We ran LAK on r2SCAN geometries on a Zn atom (bonded to 4 O; 3.78 Å from the defect) at an O vacancy (charge 0; the missing O was bonded to 2 In and 2 Zn; nearest metals In at 1.7 Å, Zn at 2.1 Å, Zn at 2.4 Å, In at 2.6 Å and Zn at 3.2 Å) in In-Zn-O in the amorphous phase (In:Zn at. ratio 1:2) (remark: such values missed their lab check; a learned potential made the glass; it may ionize in a larger cell; the sign means little, as η is near 1) and found that its C_Q(⁶⁷Zn) is 12.0 MHz.

When a Zn atom (bonded to 4 O; to 5 O without the defect; 2.57 Å from the defect) at an O vacancy (charge +2; the missing O was bonded to 4 Zn; nearest metals Zn at 2.2 Å, Zn at 2.2 Å, Zn at 2.3 Å, Zn at 2.6 Å and In at 2.9 Å) in In-Zn-O in the amorphous phase (In:Zn at. ratio 1:5) is calculated with DFT (r2SCAN) (remark: such values missed their lab check; a learned potential made the glass), the C_Q(⁶⁷Zn) is 19.2 MHz and the η (EFG) is 0.74.

When a Zn atom (bonded to 4 O; 3.14 Å from the defect) at an O vacancy holding one H (charge +1; as H on metal; the missing O was bonded to 1 Ga and 3 Zn; nearest metals Zn at 1.8 Å, Zn at 1.9 Å, Zn at 2.8 Å, Ga at 3.0 Å and Zn at 3.2 Å) in Ga-Zn-O in the amorphous phase (Ga:Zn at. ratio 1:2) is calculated with LAK on r2SCAN geometries (remark: such values missed their lab check; a learned potential made the glass; includes a lasting rearrangement of the glass), the C_Q(⁶⁷Zn) is -37.0 MHz.

We ran LAK on r2SCAN geometries on a Zn atom (bonded to 4 O at 1.96 to 1.99 Å) in amorphous In-Ga-Zn-O (In:Ga:Zn = 1:3:6) (non-defective cell, melt-quench realization 7) (remark: such values missed their lab check; a learned potential made the glass) and found that its C_Q(⁶⁷Zn) is -12.1 MHz.